Computed values

skutterudite CoAs3, O-for-As substitution, optimal growth conditions for forming the defect by r2SCAN with HSE06 band edges (remark: further charges may be stable) => formation energy with Fermi level at valence band top (charge +1) 2.33 eV, formation energy with Fermi level at valence band top (charge 0) 2.02 eV, formation energy with Fermi level at valence band top (charge -1) 2.48 eV